Calculated properties

Crystal	Space group	Method	Result
hexagonal TaSeS	P6_3mc	DFT-PBEsol	calculated density 8.16 g/cm3; D(EF) 0.54 per eV per atom
Heusler Ru2TiAl	-	DFT (r2SCAN)	line resistivity at 8 nm linewidth and 300 K (square cross-section, r2SCAN) 33.9 μΩ cm
monoclinic CdGeSiO5	C2/c	DFT (r2SCAN)	electron effective mass m* 0.33 m_0
SrIF	P63/mmc	DFT (r2SCAN)	E_form -3.07 eV atom⁻¹